| Crystal | Space group | Functional | Net magnetic moment [μB/atom] |
|---|---|---|---|
| cubic Mg4Co7Sb6 | No. 229 | DFT-r2SCAN | 0.03 |